| formula | system | functional | remark | log10(equilibrium coverage) of the molecularly adsorbed species at 250 °C, as a fraction of sites and with reactions neglected |
|---|---|---|---|---|
| amorphous SiO2 with 4.1 OH per nm² | dimethylbis(methylcyclopentadienyl)hafnium adsorbed on a full inhibitor layer of (dimethylamino)trimethylsilane (bound by SiMe3(NMe2) + H* → SiC3H9* + C2H7N; 2.8 per nm²), 1.45 nm² cell, gas at 10 Pa | transition-state theory on ωB97M-V//r2SCAN+rVV10 | not checked against measurements; one patch of a glass that a learned potential made; the slab has a lower form; with estimated vibrations | -8.2 |